DFT results

| Formula | Symmetry | Theory | Remark | Excess enthalpy over a mechanical mixture of P21 GeSiO<sub>4</sub> and P21 GeSnO<sub>4</sub> [meV atom⁻¹] |
|---|---|---|---|---|
| triclinic ordered Ge<sub>0.5</sub>Sn<sub>0.25</sub>Si<sub>0.25</sub>O<sub>2</sub> | P1 | RPBE+D3 | doubtful: it includes the strain energy of another functional's geometry | 2.879 |